Computed values

1. BiLi4NiO6 (C2/c): PBE+U total magnetic moment per atom 0.08 Bohr magnetons per atom
2. BaO8P2Si (C2/m): GGA-PBEsol computed band gap 5.52 eV
3. Bi2FeO6Ru (C2/m): GGA-PBEsol volume 12.1 Å^3/atom
4. MoRu8 (I4/mmm), in the unit cell of MoNi8: GGA-PBEsol mean nearest-neighbour distance 2.469 Å, mean distance between the ruthenium site and the 12 closest atoms 2.481 Å
5. As3CoMn (Cmmm): rev-vdW-DF2 calculated density 6.755 g/cm^3, mean nearest-neighbour distance 2.433 Å, lattice constant a 8.564 Å, b-axis length 10.99 Å, lattice parameter c 3.536 Å, average first-shell bond length around the As site 2.429 Å
6. Mg3Cd2HgSe6 (P3m1), at 4 GPa: HSE computed band gap 1.81 eV
7. B3In4P7 (Imm2), at 3 GPa: r²SCAN volume 18.1 Å^3/atom
8. GaInMgO4 (R3m): HISS computed smallest direct gap 5.077 eV
9. As10Te3 (R-3m), at 1.5 GPa: r2SCAN+D3(BJ) DOS near EF (about ±0.4 eV) 0.187 states/eV per atom
10. rock salt yttrium monophosphide (Fm-3m): GGA-PBEsol K0 92 GPa
11. MnGa2Al6 (P-62m), -2% uniaxial strain along [0001]: GGA-PBEsol volume 15.5 Å^3/atom
12. Fe2Mn4Ni3Pt (P4mm): r²SCAN (remark: doubtful: it relaxed to a cell whose proportions differ from the given one's by over 8%) ΔHf -0.06 eV/atom